crystal, symmetry, system, method, remark, result
Nb3AsP2, "C2, no. 5", +2.4% biaxial strain in the (100) plane, r²SCAN, "doubtful: the k-mesh, or the interpolation on it, may be too coarse", shortest distance from As to its first shell of neighbours 2.588 Å
NbPtS4, "P2/m, no. 10", -, PET-OMAD-S (machine-learned potential), doubtful: it includes the strain energy of another functional's geometry, formation energy -0.6 eV per atom
BaZrPI, "R3m, no. 160", -, PBEsol, -, lattice constant a 4.068 Å; lattice constant c 23.60 Å; density 5.692 g/cm³; mean distance to the nearest neighbour 2.834 Å; shortest distance from I to its first shell of neighbours 3.120 Å; longest distance from I to its first shell of neighbours 3.120 Å
In2CTe, "R-3m, no. 166", at 1.5 GPa, RPBE, -, density of states within about 0.2 eV of the Fermi level 0.320 states/eV per atom; mean Fermi velocity 8.186 10⁵ m/s
Hf3W3Sb2, "R32, no. 155", -, PBEsol, -, density 15.17 g/cm³; mean distance to the nearest neighbour 2.704 Å; lattice constant a 7.427 Å; lattice constant c 9.146 Å; mean distance from the Hf site to its 14 nearest neighbours 3.061 Å
Ba2ZrNbO6, "P4/mmm, no. 123", +2% uniaxial strain along [100], MACE-MPA-0 (machine-learned potential), -, "energy relative to the unstrained cell 4.197 meV/atom; uniaxial stress, positive in tension 4.400 GPa"
CoCu, "Pm-3m, no. 221", -, WC, -, volume 11 Å³ per atom
O3-NiO2, -, +2.4% biaxial strain in the (0001) plane, PBE+D3(BJ), -, calculated band gap 0.8 eV
MgZnSi2N4, "Pc, no. 7", -1.2% uniaxial strain along [010], vdW-DF2, -, hole mass (harmonic mean over directions) 1.216 m_e
AuO2, Cmcm, -, PBE+D3(BJ), -, density of states within about 0.2 eV of the Fermi level 0.771 states/eV per atom
NaSb2NbO6, "P4mm, no. 99", at 2 GPa, rev-vdW-DF2, -, hole mass (harmonic mean over directions) 1.048 m_e
GeSi3O8, Immm, -, GW (G0W0 from PBE), -, calculated band gap 6.6 eV